First-principles data

r2SCAN meta-GGA run on amorphous-phase InGaZnO4, Ga atom (with a share of the trapped electrons; neighbours O at 1.81, 1.86 and 1.92 Å; nearest metal In at 2.59 Å; 2.5 Å from the defect) at interstitial H (charge -1; as a hydroxyl; nearest metals Zn at 2.4 Å, Zn at 2.5 Å, Ga at 2.5 Å, Ga at 2.5 Å and In at 2.8 Å) (remark: such values missed their lab check; a learned potential made the glass; metals trap two of the electrons, and in HSE06 such forms are almost never as stable as charge +1; the sign means little, as η is near 1) finished: C_Q (e²qQ/h) of ⁷¹Ga = 22.5 MHz, ηQ = 0.92